Compound, Space group, Case, Functional, Remark, Result
Co, Fm-3m, "free-standing 2.94 nm thick (100) film, 17 atomic layers, 300 K, current along [011]", RPBE on rescaled PBEsol geometries, not checked against measurements; a lower magnetic state may have been missed, Sharvin conductance per unit width with EF shifted by -0.2 eV 50.6 G₀/nm; Sharvin conductance per unit width with EF shifted by -0.1 eV 52.2 G₀/nm; Sharvin conductance per unit width with EF shifted by +0.1 eV 55.6 G₀/nm; Sharvin conductance per unit width with EF shifted by +0.2 eV 55.2 G₀/nm
Al3Zr, I4/mmm, "free-standing 1.22 nm thick (101) film, D023 structure, 25 atomic layers, both faces Al-terminated and cut 0.49 Å above the next Al layer, 300 K, current along [010]", RPBE on rescaled r2SCAN geometries, not checked against measurements, Sharvin conductance per unit width with EF shifted by -0.2 eV 6.84 G₀/nm; Sharvin conductance per unit width with EF shifted by -0.1 eV 7.08 G₀/nm; Sharvin conductance per unit width with EF shifted by +0.1 eV 5.23 G₀/nm; Sharvin conductance per unit width with EF shifted by +0.2 eV 5.00 G₀/nm
TaN, Fm-3m, "unsupported (111) film with a thickness of 1.91 nm, made, conduction along [10-1] at 300 K, 15 layers of atoms, each face ending in tantalum", RPBE on rescaled r2SCAN geometries, not checked against measurements, Sharvin conductance per unit width with EF shifted by -0.2 eV 21.1 G₀/nm; Sharvin conductance per unit width with EF shifted by -0.1 eV 21.9 G₀/nm; Sharvin conductance per unit width with EF shifted by +0.1 eV 24.1 G₀/nm; Sharvin conductance per unit width with EF shifted by +0.2 eV 24.1 G₀/nm
W, Im-3m, "unsupported (110) film with a thickness of 1.12 nm, made, 5-atomic-layer slab, ordered H adsorption on the top side at a coverage of 7 × 10¹⁴ atoms/cm², conduction along [1-1-1] at 300 K", PBEsol on rescaled r2SCAN geometries, not checked against measurements, Sharvin conductance per unit width with EF shifted by -0.2 eV 13.6 G₀/nm; Sharvin conductance per unit width with EF shifted by -0.1 eV 14.8 G₀/nm; Sharvin conductance per unit width with EF shifted by +0.1 eV 16.3 G₀/nm; Sharvin conductance per unit width with EF shifted by +0.2 eV 16.9 G₀/nm
Au, Fm-3m, "free-standing 0.71 nm thick (111) film, 3 atomic layers, with 6.8 O atoms/nm² adsorbed in an ordered layer on the top face, 300 K, current along [1-21]", PBEsol + non-self-consistent spin-orbit coupling on rescaled r2SCAN geometries, not checked against measurements; partly reconstructed from the ideal cut, Sharvin conductance per unit width with EF shifted by -0.2 eV 4.90 G₀/nm; Sharvin conductance per unit width with EF shifted by -0.1 eV 4.96 G₀/nm; Sharvin conductance per unit width with EF shifted by +0.1 eV 5.18 G₀/nm; Sharvin conductance per unit width with EF shifted by +0.2 eV 5.32 G₀/nm
Ag, Fm-3m, "unsupported (111) film with a thickness of 1.19 nm, made, 5-atomic-layer slab, ordered Cl adsorption on the top side at a coverage of 6.9 × 10¹⁴ atoms/cm², conduction along [10-1] at 300 K", PBEsol on rescaled r2SCAN geometries, not checked against measurements; the adsorbed atoms are so close that they probably repel and overlap, ballistic electrical conductance per unit transverse length 9.96 G₀/nm; ballistic conductance normalised to cross-sectional area 0.659 ×10¹⁵ S/m²; specific ballistic conductance (G/A) divided by its bulk value 0.713; σ/σ_bulk (same constant τ) 0.485; ballistic conductance normalized to the clean-film value in the same crystallographic direction 0.708
TiSi2, Fddd, "free-standing 2.98 nm thick (001) film, with a the shortest axis and c the longest, 14 atomic layers, with 5.1 H atoms/nm² adsorbed in an ordered layer on the top face, 300 K, current along [1-10]", r2SCAN, not checked against measurements, Sharvin conductance per unit width with EF shifted by -0.2 eV 19.7 G₀/nm; Sharvin conductance per unit width with EF shifted by -0.1 eV 18.6 G₀/nm; Sharvin conductance per unit width with EF shifted by +0.1 eV 16.9 G₀/nm; Sharvin conductance per unit width with EF shifted by +0.2 eV 17.4 G₀/nm
CoSi, P213, "unsupported (111) film with a thickness of 0.76 nm, made, top surface Co-terminated (cut 0.71 Å above the next Si layer), bottom surface different, 12 atomic layers, ordered O coverage of 3 nm⁻² on top only, 300 K, I ∥ [1-21]", RPBE on rescaled r2SCAN geometries, not checked against measurements; functionals differ widely on its moments, Sharvin conductance per unit width with EF shifted by -0.2 eV 1.68 G₀/nm; Sharvin conductance per unit width with EF shifted by -0.1 eV 2.14 G₀/nm; Sharvin conductance per unit width with EF shifted by +0.1 eV 2.65 G₀/nm; Sharvin conductance per unit width with EF shifted by +0.2 eV 2.60 G₀/nm
Mo, Im-3m, "unsupported (110) film with a thickness of 2.9 nm, made, 13-atomic-layer slab, ordered F adsorption on the top side at a coverage of 7.1 × 10¹⁴ atoms/cm², conduction along [1-1-1] at 300 K", RPBE on rescaled r2SCAN geometries, not checked against measurements, ballistic electrical conductance per unit transverse length 39.7 G₀/nm; ballistic conductance normalised to cross-sectional area 1.05 ×10¹⁵ S/m²; specific ballistic conductance (G/A) divided by its bulk value 0.863; σ/σ_bulk (same constant τ) 0.678; ballistic conductance normalized to the clean-film value in the same crystallographic direction 0.837
ScAl, Pm-3m, "free-standing 1.43 nm thick (110) film, 6 atomic layers, 300 K, current along [001]", r2SCAN, not checked against measurements, Sharvin conductance per unit width with EF shifted by -0.2 eV 6.24 G₀/nm; Sharvin conductance per unit width with EF shifted by -0.1 eV 6.38 G₀/nm; Sharvin conductance per unit width with EF shifted by +0.1 eV 7.59 G₀/nm; Sharvin conductance per unit width with EF shifted by +0.2 eV 8.03 G₀/nm
TaP, I41md, "unsupported (100) film with a thickness of 1.83 nm, made, number of atomic layers: 11, T: 300 K, transport axis: [010]", PBEsol + non-self-consistent spin-orbit coupling on rescaled r2SCAN geometries, not checked against measurements; functionals differ widely on its moments, ballistic electrical conductance per unit transverse length 3.95 G₀/nm; ballistic conductance normalised to cross-sectional area 0.168 ×10¹⁵ S/m²; specific ballistic conductance (G/A) divided by its bulk value 4.71; σ/σ_bulk (same constant τ) 2.60
Re, P63/mmc, "unsupported (10-11) film with a thickness of 2.95 nm, made, 28-atomic-layer slab, Re termination on both sides, each cut 0.35 Å above the adjacent layer, 300 K, current ∥ [1-210]", PBEsol + non-self-consistent spin-orbit coupling on rescaled r2SCAN geometries, not checked against measurements, Sharvin conductance per unit width with EF shifted by -0.2 eV 32.0 G₀/nm; Sharvin conductance per unit width with EF shifted by -0.1 eV 30.3 G₀/nm; Sharvin conductance per unit width with EF shifted by +0.1 eV 30.5 G₀/nm; Sharvin conductance per unit width with EF shifted by +0.2 eV 30.4 G₀/nm
Os, P63/mmc, "free-standing 0.65 nm thick (0001) film, 3 atomic layers, with 7.7 H atoms/nm² adsorbed in an ordered layer on the top face, 300 K, current along [1-100]", PBEsol + non-self-consistent spin-orbit coupling on rescaled r2SCAN geometries, not checked against measurements, Sharvin conductance per unit width with EF shifted by -0.2 eV 10.3 G₀/nm; Sharvin conductance per unit width with EF shifted by -0.1 eV 10.5 G₀/nm; Sharvin conductance per unit width with EF shifted by +0.1 eV 11.0 G₀/nm; Sharvin conductance per unit width with EF shifted by +0.2 eV 11.1 G₀/nm
PdSi, Pnma, "unsupported (010) film with a thickness of 0.52 nm, made, number of atomic layers: 3, T: 300 K, transport axis: [100]", PBEsol + non-self-consistent spin-orbit coupling on rescaled r2SCAN geometries, not checked against measurements, Sharvin conductance per unit width with EF shifted by -0.2 eV 2.05 G₀/nm; Sharvin conductance per unit width with EF shifted by -0.1 eV 2.23 G₀/nm; Sharvin conductance per unit width with EF shifted by +0.1 eV 2.71 G₀/nm; Sharvin conductance per unit width with EF shifted by +0.2 eV 3.31 G₀/nm
W2N, I41/amd, "free-standing 0.38 nm thick (101) film, 6 atomic layers, both faces W-terminated and cut 0.94 Å above the next N/W layer, 300 K, current along [010]", RPBE on rescaled r2SCAN geometries, not checked against measurements, Sharvin conductance per unit width with EF shifted by -0.2 eV 3.19 G₀/nm; Sharvin conductance per unit width with EF shifted by -0.1 eV 2.97 G₀/nm; Sharvin conductance per unit width with EF shifted by +0.1 eV 3.45 G₀/nm; Sharvin conductance per unit width with EF shifted by +0.2 eV 3.37 G₀/nm
Ru2Al3, I4/mmm, "unsupported (001) film with a thickness of 2.14 nm, made, 15-atomic-layer slab, both surfaces Al-terminated, unrelaxed spacing of 1.26 Å to the subsurface Ru layer, T = 300 K, transport along [010]", RPBE on rescaled r2SCAN geometries, not checked against measurements, ballistic electrical conductance per unit transverse length 13.3 G₀/nm; ballistic conductance normalised to cross-sectional area 0.474 ×10¹⁵ S/m²; specific ballistic conductance (G/A) divided by its bulk value 0.992; σ/σ_bulk (same constant τ) 1.04
Os2Al3, I4/mmm, "unsupported (110) film with a thickness of 0.44 nm, made, number of atomic layers: 2, T: 300 K, transport axis: [1-1-1]", r2SCAN, not checked against measurements, Sharvin conductance per unit width with EF shifted by -0.2 eV 2.70 G₀/nm; Sharvin conductance per unit width with EF shifted by -0.1 eV 2.79 G₀/nm; Sharvin conductance per unit width with EF shifted by +0.1 eV 1.84 G₀/nm; Sharvin conductance per unit width with EF shifted by +0.2 eV 1.55 G₀/nm
HfN, Fm-3m, "unsupported (100) film with a thickness of 2.93 nm, made, number of atomic layers: 13, T: 300 K, transport axis: [011]", PBEsol on rescaled r2SCAN geometries, not checked against measurements, ballistic electrical conductance per unit transverse length 39.0 G₀/nm; ballistic conductance normalised to cross-sectional area 1.04 ×10¹⁵ S/m²; specific ballistic conductance (G/A) divided by its bulk value 0.886; σ/σ_bulk (same constant τ) 0.802
VSi2, P6222, "free-standing 1.07 nm thick (10-11) film, 23 atomic layers, both faces Si-terminated and cut 0.60 Å above the next Si layer, 300 K, current along [11-2-3]", RPBE on rescaled r2SCAN geometries, not checked against measurements; functionals differ widely on its moments, Sharvin conductance per unit width with EF shifted by -0.2 eV 3.42 G₀/nm; Sharvin conductance per unit width with EF shifted by -0.1 eV 3.91 G₀/nm; Sharvin conductance per unit width with EF shifted by +0.1 eV 2.44 G₀/nm; Sharvin conductance per unit width with EF shifted by +0.2 eV 3.84 G₀/nm
MoP, P-6m2, "unsupported (11-20) film with a thickness of 1.13 nm, made, 7-atomic-layer slab, ordered N adsorption on the top side at a coverage of 5.6 × 10¹⁴ atoms/cm², conduction along [1-100] at 300 K", RPBE on rescaled r2SCAN geometries, not checked against measurements; functionals differ widely on its moments, Sharvin conductance per unit width with EF shifted by -0.2 eV 4.01 G₀/nm; Sharvin conductance per unit width with EF shifted by -0.1 eV 4.19 G₀/nm; Sharvin conductance per unit width with EF shifted by +0.1 eV 4.52 G₀/nm; Sharvin conductance per unit width with EF shifted by +0.2 eV 3.82 G₀/nm
PtAl, P213, "unsupported (100) film with a thickness of 1.22 nm, made, 10-atomic-layer slab, both sides Al/Pt-terminated and cleaved 0.92 Å above the next Al/Pt plane, top side covered by an ordered F overlayer (4.2 atoms nm⁻²), at 300 K, current parallel to the more conductive in-plane <100> axis", PBEsol + non-self-consistent spin-orbit coupling on rescaled r2SCAN geometries, not checked against measurements, ballistic electrical conductance per unit transverse length 4.05 G₀/nm; ballistic conductance normalised to cross-sectional area 0.258 ×10¹⁵ S/m²; specific ballistic conductance (G/A) divided by its bulk value 1.31; σ/σ_bulk (same constant τ) 1.12; ballistic conductance normalized to the clean-film value in the same crystallographic direction 0.871
Pt2Al3, P-3m1, "unsupported (0001) film with a thickness of 1.04 nm, made, 10-atomic-layer slab, both surfaces Al-terminated, unrelaxed spacing of 0.97 Å to the subsurface Pt layer, T = 300 K, transport along [1-100]", r2SCAN, not checked against measurements, ballistic electrical conductance per unit transverse length 6.11 G₀/nm; ballistic conductance normalised to cross-sectional area 0.456 ×10¹⁵ S/m²; specific ballistic conductance (G/A) divided by its bulk value 0.945; σ/σ_bulk (same constant τ) 0.934
PtAl2, Fm-3m, "unsupported (100) film with a thickness of 1.67 nm, made, conduction along [011] at 300 K, 11 layers of atoms, each face ending in aluminum", r2SCAN, not checked against measurements, Sharvin conductance per unit width with EF shifted by -0.2 eV 16.3 G₀/nm; Sharvin conductance per unit width with EF shifted by -0.1 eV 16.2 G₀/nm; Sharvin conductance per unit width with EF shifted by +0.1 eV 16.0 G₀/nm; Sharvin conductance per unit width with EF shifted by +0.2 eV 15.8 G₀/nm
AuAl2, Fm-3m, "unsupported (100) film with a thickness of 1.7 nm, made, conduction along [011] at 300 K, 11 layers of atoms, each face ending in aluminum", RPBE on rescaled r2SCAN geometries, not checked against measurements, ballistic electrical conductance per unit transverse length 16.2 G₀/nm; ballistic conductance normalised to cross-sectional area 0.728 ×10¹⁵ S/m²; specific ballistic conductance (G/A) divided by its bulk value 1.04; σ/σ_bulk (same constant τ) 0.836